Calculated properties

MgTiRuIr [F-43m], (111) biaxial strain, ε_∥ = +2%, ε_⊥ = 0; LDA+SOC; density of states within about 0.2 eV of the Fermi level: 0.757 states/eV per atom; mean Fermi velocity: 3.990 10⁵ m/s
Ta3Nb3Pt2 [Pmm2]; HSE06; density of states within about 0.2 eV of the Fermi level: 0.797 states/eV per atom
TaW2MoP4 [P-6m2]; mBEEF; density of states within about 0.2 eV of the Fermi level: 0.389 states/eV per atom
Co4Rh [I4/m]; HSE06; density of states within about 0.2 eV of the Fermi level: 0.452 states/eV per atom; spin polarisation near the Fermi level: -50.00 %; largest spin moment on one atom: 2.103 μB
Mg2LaCu2 [I4/mmm]; r2SCAN+SOC; density of states within about 0.2 eV of the Fermi level: 0.633 states/eV per atom
ZrRh2Ag [P4/mmm]; TM; density of states within about 0.2 eV of the Fermi level: 0.902 states/eV per atom; mean Fermi velocity: 2.930 10⁵ m/s
TiSe2 [P63mc]; r2SCAN; density of states within about 0.2 eV of the Fermi level: 0.267 states/eV per atom
Ag2Pd3Zn [P4/mmm]; HSE12 (remark: doubtful: it relaxed to a cell whose proportions differ from the given one's by over 8%); density of states within about 0.2 eV of the Fermi level: 0.175 states/eV per atom
PdPtIn2 [Fm-3m]; LDA; density of states within about 0.2 eV of the Fermi level: 0.349 states/eV per atom; mean Fermi velocity: 10.16 10⁵ m/s
Heusler FeCo2Ge, uniaxially strained by +1.6% along [111]; HISS; density of states within about 0.2 eV of the Fermi level: 0.121 states/eV per atom; spin polarisation near the Fermi level: 78.81 %; largest spin moment on one atom: 3.363 μB; energy relative to the unstrained cell: 2.953 meV/atom; uniaxial stress, positive in tension: 5.013 GPa
WRu2Ge [P4/mmm]; optB86b-vdW; density of states within about 0.2 eV of the Fermi level: 0.706 states/eV per atom; mean Fermi velocity: 4.738 10⁵ m/s
Zn2Sc2Zr [I4/mmm], on the lattice of Mg2Sc2Zr; LDA; density of states within about 0.2 eV of the Fermi level: 1.082 states/eV per atom
V2MoTe6 [C2/m], uniaxially strained by -1.5% along [010]; r2SCAN+D3(BJ) (remark: doubtful); density of states within about 0.2 eV of the Fermi level: 0.359 states/eV per atom
CrSn4 [Im-3m], on the lattice of CrAl4; GAM; density of states within about 0.2 eV of the Fermi level: 0.449 states/eV per atom; spin polarisation near the Fermi level: 23.47 %; largest spin moment on one atom: 1.587 μB
CaAg2La [Fm-3m]; LDA; density of states within about 0.2 eV of the Fermi level: 0.718 states/eV per atom; mean Fermi velocity: 4.465 10⁵ m/s
Rh3Al5 [Cmm2], in the unit cell of Ag3Al5; PBEsol; density of states within about 0.2 eV of the Fermi level: 0.500 states/eV per atom
Mo6B3C [Amm2]; r2SCAN+D3(BJ)-ATM+SOC; density of states within about 0.2 eV of the Fermi level: 0.471 states/eV per atom
InAlNSb [R3m]; rev-vdW-DF2; density of states within about 0.2 eV of the Fermi level: 0.408 states/eV per atom
InCu [P63/mmc]; r2SCAN+rVV10; density of states within about 0.2 eV of the Fermi level: 0.424 states/eV per atom; mean Fermi velocity: 10.65 10⁵ m/s
Mg3Zn2Cu [Cmmm]; HSE06; density of states within about 0.2 eV of the Fermi level: 0.251 states/eV per atom
Pt2RhZn [Pmm2]; LDA (VWN); density of states within about 0.2 eV of the Fermi level: 1.282 states/eV per atom; mean Fermi velocity: 2.474 10⁵ m/s
hcp Ru [P63/mmc], +1.5% uniaxial strain along [0001]; TPSS; density of states within about 0.2 eV of the Fermi level: 0.821 states/eV per atom; mean Fermi velocity: 6.440 10⁵ m/s
Nb2RuCu [P4/mmm]; PBEsol; density of states within about 0.2 eV of the Fermi level: 0.791 states/eV per atom; mean Fermi velocity: 4.920 10⁵ m/s; shear modulus (Hill average): 71.97 GPa; Young's modulus (Hill average): 194.6 GPa; elastic constant C11: 259.1 GPa; elastic constant C12: 195.9 GPa
YAg3Ge [P4mm]; WC; density of states within about 0.2 eV of the Fermi level: 0.529 states/eV per atom